crystal, system, method, A_iso(¹³C) [MHz], b(¹³C) (where A∥ = a + 2b) [MHz], spin density integrated over the atom's Voronoi cell [electrons]
beta-CSi, "chromium-for-silicon substitution, 3C polytype, charge +1, spin 1/2, about D2d symmetry, nucleus: C with 4 Si at 1.88 to 1.89 Å, 3.62 Å from the atom with the most spin, mean of 8 alike", DD-PBE0 on HSE06 geometries, 0.61, 0.48, 0.000